Calculated properties

freestanding (001)-oriented monoclinic ZrO₂ (P21/c) thin film with a thickness of 6 cation layers, 2×1 cell, bare, doped with 1 N for O and 1 F for O per 54 Å² cell, dopants in the second cation layer by LDA on r2SCAN+rVV10 geometries (remark: the same calculation in r2SCAN+rVV10 missed its lab check) → E_seg relative to the film center (negative favors segregation) -0.037 eV per N
freestanding (1̄11)-oriented monoclinic HfO₂ (P21/c) thin film with a thickness of 6 cation layers, with 2 H2O taken up on each face, doped with 2 N for O and 1 O vacancy per 44 Å² cell, dopants in the second cation layer by one-shot HSE06 on r2SCAN+rVV10 orbitals and geometries (remark: the same calculation in r2SCAN+rVV10 missed its lab check) → E_seg relative to the film center (negative favors segregation) -0.022 eV per N